DFT results

NbN(100), starting from the clean surface, with 5.2 N per nm² each exchanged for 3 Cl, 0.78 nm² cell by r2SCAN+rVV10 (remark: a rebuilt layer, which a real surface needn't reach; from a provisional projection; the slab may be too thin) -> mean ICOHP of the intact back bonds to N before the modification (lifted surface Nb bonded to 4 Cl of the added atoms) -3.66 eV, mean ICOHP of the intact back bonds to N after the modification (lifted surface Nb bonded to 4 Cl of the added atoms) -4.73 eV
slab of GaN(0001) passivated with NH₂ on ¾ of its uppermost Ga atoms and NH₃ on the remaining ¼, after one-for-one replacement of NH₂ by Br to a coverage of 2.9 Br/nm², 1.05 nm² cell by r2SCAN+rVV10 (remark: a rebuilt layer, which a real surface needn't reach; from a provisional projection; the polar slab has an unscreened field) -> mean ICOHP of the intact back bonds to N before the modification (surface Ga bonded to 1 Br of the added atoms) -5.62 eV, mean ICOHP of the intact back bonds to N after the modification (surface Ga bonded to 1 Br of the added atoms) -5.89 eV